Calculated properties

According to DFT (r2SCAN), Pb2CdSnTe4 (No. 44) has a relative energy vs. the P4mm ordering with 29% heteroatomic pairs of -1.351 meV per atom.